Computed values

RhCu₃Ag [Cm] was studied in DFT-r2SCAN, where its average distance from Cu to its 12 nearest neighbors equals 2.647 Å and its average distance from Ag to its 12 nearest neighbors equals 2.666 Å. Cu₂In [C2/c] was studied in DFT-r2SCAN, where its average distance from Cu to its 12 nearest neighbors equals 2.755 Å. Co3Pt6CuNi2 [C2/m] was studied in DFT-r2SCAN, where its average distance from Cu to its 12 nearest neighbors equals 2.674 Å and its average distance from Ni to its 12 nearest neighbors equals 2.671 Å. Cu5Sn [C2/m] was studied in DFT-PBEsol, where its average distance from Cu to its 12 nearest neighbors equals 2.632 Å. Within DFT-r2SCAN, NiCu₂Ag₂ [Cm] is found to have an average distance from Cu to its 12 nearest neighbors of 2.671 Å and an average distance from Ag to its 12 nearest neighbors of 2.689 Å. Ir₂Cu₂Pd [C2/m] was studied in DFT-r2SCAN, where its average distance from Cu to its 12 nearest neighbors equals 2.664 Å.